Calculated properties

A sheet of Ag2RuBr6 (R-3, no. 148) (2L) was studied in rVV10, where its magnetization M equals 0.22 μ_B/atom.

Within HSE06, CrPO5 (P4/n, no. 85) is found to have a magnetization M of 0.14 μ_B/atom.